Crystal & Space group & Case & Method & Remark & Result & experimental value \\
\hline
orthorhombic MoIrSi & Imma, #74 & keeping the MoIrAl lattice & r²SCAN & - & ⟨d$_{NN}$⟩ 2.479 angstrom; mean distance between the silicon site and the 11 closest atoms 2.732 angstrom & - \\
orthorhombic InGa$_{2}$AlAs$_{4}$ & Pmm2, #25 & under biaxial strain of +1.6% in the (001) plane & HSE06 & - & distance from As to its farthest first-shell neighbor 2.622 angstrom; (001) out-of-plane strain -1.496 % & - \\
trigonal TiNb$_{2}$V$_{2}$N$_{5}$ & P3m1, #156 & - & PBEsol & - & room-temperature resistivity 37.9 μΩ·cm & - \\
tetragonal ScZrN$_{2}$ & P4/mmm, #123 & -0.5% [110] uniaxial strain & LAK & - & density of states within about 0.2 eV of the Fermi energy 0.218 states/eV per atom; average Fermi velocity 8.812 10⁵ m/s; ΔE vs. the undeformed cell 0.455 meV atom⁻¹; uniaxial tensile stress (negative in compression) -2.303 GPa & - \\
epsilon-FeSi-type nickel monosilicide & - & - & HSEsol & - & calculated band-gap energy 0.00 eV & NiSi (Pnma): band gap = 0 eV (metallic, no gap) \\
tetragonal MgCrO$_{2}$ & P4/mmm, #123 & - & PBEsol & not the ground state; without LO-TO splitting & maximum zone-center phonon frequency (no LO-TO splitting) 447 cm^-1 & - \\
tetragonal BaPdGe$_{3}$ & I4mm, #107 & - & PBEsol & - & ρλ along the c-axis 21.95 10⁻¹⁶ Ω m² & - \\
rhombohedral CdAs$_{2}$PbO$_{6}$ & R3, #146 & - & LDA & - & electron effective mass m* 2.17 m_e & - \\